Calculated properties

Within HSE06 hybrid DFT, Co$_{3}$Rh(0001) (#194) (6.1 Å thick film) (remark: doubtful: the cells may be in different spin or electronic states, so their differences needn't come from the stated change) is found to have a work function φ of 4.54 eV.

Within r2SCAN meta-GGA, a magnesium-for-niobium substitution (MgNb) in Cr3Si-type triniobium aluminide (substitution level 1/24) is found to have an electronic DOS in a window of about ±0.4 eV centered on the Fermi energy of 0.982 states/eV per atom.

A neutral B interstitial in CaLa2Bi9 (P4/mmm) (24-atom cell, from the pure elements) was studied in PET-OMAD-S (machine-learned potential) (remark: doubtful: it relaxed to a cell whose proportions differ from the given one's by over 8%), where its E$_{form}$ equals 2.27 eV.

Sn$_{3}$PtBa (#42) was studied in SevenNet-l3i5 (machine-learned potential), where its compression modulus equals 66 GPa.